HISS run on an O vacancy with added 2 H near the interface of amorphous Al2O3 on amorphous InGaZn4O7, 5.2 Å into the amorphous Al2O3 from interface 1 (remark: one site in one model; shallow levels aren't counted; the passivant doesn't stay bonded at the defect; includes a wider rearrangement of the stack) finished: stable charge with the Fermi level at the VBM of amorphous InGaZn4O7 = 4 e, stable charge with the Fermi level at the CBM of amorphous InGaZn4O7 = 2 e